{"formula": "monoclinic CaRhGe2", "sg": "C2/m", "case": "neutral germanium monovacancy (VGe) (site 3 of 3), cell size N_atoms = 32", "xc": "r²SCAN", "average outward displacement of the defect's nearest neighbors [Å]": 0.176, "maximum host-atom displacement Δr_max [Å]": 0.374}
{"formula": "monoclinic La4As3Se", "sg": "P2/c", "case": "neutral selenium monovacancy (VSe), cell size N_atoms = 32", "xc": "r²SCAN", "average outward displacement of the defect's nearest neighbors [Å]": 0.015, "maximum host-atom displacement Δr_max [Å]": 0.024}
{"formula": "Ba4Bi2O", "sg": "P21/m", "case": "neutral O vacancy, 28-atom cell", "xc": "r²SCAN", "average outward displacement of the defect's nearest neighbors [Å]": 0.146, "maximum host-atom displacement Δr_max [Å]": 0.223}
{"formula": "hexagonal ScSe", "sg": "P63/mmc", "case": "neutral selenium monovacancy (VSe) (site 2 of 2), cell size N_atoms = 32", "xc": "r²SCAN", "average outward displacement of the defect's nearest neighbors [Å]": 0.030, "maximum host-atom displacement Δr_max [Å]": 0.049}
{"formula": "BaRu2BP", "sg": "I4mm", "case": "neutral Ba vacancy, 25-atom cell", "xc": "r²SCAN", "average outward displacement of the defect's nearest neighbors [Å]": -0.026, "maximum host-atom displacement Δr_max [Å]": 0.221}
{"formula": "cubic YRuIn3", "sg": "Pm-3m", "case": "neutral yttrium monovacancy (VY), cell size N_atoms = 30", "xc": "r²SCAN", "average outward displacement of the defect's nearest neighbors [Å]": -0.116, "maximum host-atom displacement Δr_max [Å]": 0.273}
{"formula": "Sn2S3Te", "sg": "P3m1", "case": "neutral S vacancy (site 4 of 6), 48-atom cell", "xc": "r²SCAN+D3(BJ)", "average outward displacement of the defect's nearest neighbors [Å]": 0.038, "maximum host-atom displacement Δr_max [Å]": 0.654}
{"formula": "trigonal W2Mo2S5Te3", "sg": "P3m1", "case": "neutral tungsten monovacancy (VW) (next to 3 S and 3 Te), cell size N_atoms = 48", "xc": "r²SCAN+rVV10", "average outward displacement of the defect's nearest neighbors [Å]": -0.006, "maximum host-atom displacement Δr_max [Å]": 0.411}
{"formula": "triclinic HfTi2VSi8", "sg": "P1", "case": "neutral vanadium on the silicon site (next to 2 Hf, 2 Si, 2 Ti and 2 V), cell size N_atoms = 36", "xc": "r²SCAN", "average outward displacement of the defect's nearest neighbors [Å]": -0.025, "maximum host-atom displacement Δr_max [Å]": 0.326}
{"formula": "rhombohedral Sc4PdZnAl2", "sg": "R-3m", "case": "neutral zinc monovacancy (VZn), cell size N_atoms = 32", "xc": "r²SCAN", "average outward displacement of the defect's nearest neighbors [Å]": -0.064, "maximum host-atom displacement Δr_max [Å]": 0.067}
{"formula": "rhombohedral Hf3ZrN4", "sg": "R3m", "case": "neutral zirconium monovacancy (VZr), cell size N_atoms = 32", "xc": "r²SCAN", "average outward displacement of the defect's nearest neighbors [Å]": 0.122, "maximum host-atom displacement Δr_max [Å]": 0.127}
{"formula": "Ta2NbW4", "sg": "Cm", "case": "neutral W vacancy (site 3 of 4), 28-atom cell", "xc": "r²SCAN", "average outward displacement of the defect's nearest neighbors [Å]": -0.041, "maximum host-atom displacement Δr_max [Å]": 0.098}
{"formula": "orthorhombic La2InGe", "sg": "Amm2", "case": "neutral indium on the lanthanum site (InLa) (next to 3 Ge and 4 In), cell size N_atoms = 28", "xc": "r²SCAN", "average outward displacement of the defect's nearest neighbors [Å]": 0.005, "maximum host-atom displacement Δr_max [Å]": 0.227}
{"formula": "monoclinic Zr3W3N4", "sg": "C2", "case": "neutral zirconium on the tungsten site (ZrW) (site 2 of 2), cell size N_atoms = 30", "xc": "r²SCAN", "average outward displacement of the defect's nearest neighbors [Å]": 0.071, "maximum host-atom displacement Δr_max [Å]": 0.095}
{"formula": "Ca2HgBr6", "sg": "C2/m", "case": "neutral Hg-on-Ca antisite, 27-atom cell", "xc": "r²SCAN+D3(BJ)", "average outward displacement of the defect's nearest neighbors [Å]": -0.043, "maximum host-atom displacement Δr_max [Å]": 0.083}
{"formula": "orthorhombic Sn2ZnO3", "sg": "Pmn21", "case": "neutral oxygen monovacancy (VO) (next to 1 Sn and 2 Zn), cell size N_atoms = 24", "xc": "r²SCAN+rVV10", "average outward displacement of the defect's nearest neighbors [Å]": -0.239, "maximum host-atom displacement Δr_max [Å]": 0.308}